Calculated properties

[r2SCAN meta-GGA] ScSiGe (Cmcm, orthorhombic), with the lattice vectors of ScAlGe: average nearest-neighbor distance = 2.752 angstrom, average distance from the Si site to its 12 nearest neighbors = 2.939 angstrom
[r2SCAN meta-GGA] Ru2NiAl3 (P4/mmm), +1.6% uniaxial strain along [001], other dimensions held: average nearest-neighbor distance = 2.553 angstrom, smallest first-neighbour distance of aluminum = 2.539 angstrom, longest Al–neighbour distance in the first coordination sphere = 2.976 angstrom
[HSE06 hybrid DFT] CsZnP (P-6m2, hexagonal), ε = -2.4% along [1-100], all other strain components zero: average nearest-neighbor distance = 2.802 angstrom, smallest first-neighbour distance of cesium = 3.722 angstrom, longest Cs–neighbour distance in the first coordination sphere = 4.129 angstrom
[r2SCAN meta-GGA] Ta2O5 (Pnma), on the lattice of V2O5: average nearest-neighbor distance = 1.870 angstrom
[r2SCAN meta-GGA] CdBr2, atomically thin sheet, uniaxial strain of -1% in the sheet plane, transverse to the shortest primitive vector: average nearest-neighbor distance = 2.783 angstrom, height difference Δz between the highest and lowest atoms = 3.148 angstrom, smallest first-neighbour distance of cadmium = 2.783 angstrom, longest Cd–neighbour distance in the first coordination sphere = 2.800 angstrom, lateral strain ε_lat (in-plane) = 0.366 %
[r2SCAN meta-GGA] L10 CoPt (P4/mmm, tetragonal), applied [100]–[001] shear of +1.12%: average nearest-neighbor distance = 2.646 angstrom, smallest first-neighbour distance of cobalt = 2.646 angstrom, longest Co–neighbour distance in the first coordination sphere = 2.676 angstrom
[r2SCAN meta-GGA] Nb6Cr5Ni (Immm, orthorhombic), ε = -3.6% along [001], all other strain components zero: average nearest-neighbor distance = 2.594 angstrom, smallest first-neighbour distance of nickel = 2.630 angstrom, longest Ni–neighbour distance in the first coordination sphere = 2.691 angstrom
[r2SCAN meta-GGA] Na2CuSbS4 (Amm2), +3% biaxial strain in the (001) plane, other dimensions held: average nearest-neighbor distance = 2.474 angstrom, smallest first-neighbour distance of copper = 2.333 angstrom, longest Cu–neighbour distance in the first coordination sphere = 2.495 angstrom
[HSE06 hybrid DFT] Sr2LuBiO6 (C2/m, monoclinic), biaxially strained by +1.6% in the (010) plane, cell otherwise fixed: average nearest-neighbor distance = 2.205 angstrom, smallest first-neighbour distance of lutetium = 2.213 angstrom, longest Lu–neighbour distance in the first coordination sphere = 2.251 angstrom
[r2SCAN meta-GGA] FePd3Au (Cmcm, orthorhombic), with the lattice vectors of FePd3Cu: average nearest-neighbor distance = 2.634 angstrom, average distance from the Au site to its 12 nearest neighbors = 2.691 angstrom
[r2SCAN meta-GGA] Ga3Al4N3As4 (Imm2, orthorhombic), applied [010]–[001] shear of +4.5%: average nearest-neighbor distance = 2.155 angstrom, smallest first-neighbour distance of aluminum = 2.008 angstrom, longest Al–neighbour distance in the first coordination sphere = 2.403 angstrom
[HSE06 hybrid DFT] Rb4TeSSe4 (Cm, monoclinic), biaxially strained by +2.4% in the (100) plane, cell otherwise fixed: average nearest-neighbor distance = 2.820 angstrom, smallest first-neighbour distance of tellurium = 2.541 angstrom, longest Te–neighbour distance in the first coordination sphere = 2.541 angstrom